Computed values

LuPt5 (P6/mmm, hexagonal)
functional: r2SCAN meta-GGA
crystal density: 17.82 g/cm^3
average nearest-neighbor distance: 2.724 angstrom
lattice constant a: 5.273 angstrom
lattice constant c: 4.452 angstrom
average distance from the Pt site to its first coordination shell: 2.677 angstrom

Al5As4Sb (I-4, tetragonal)
functional: vdW-DF2
remark: without LO-TO splitting
highest optical phonon frequency at Γ: 320 cm^-1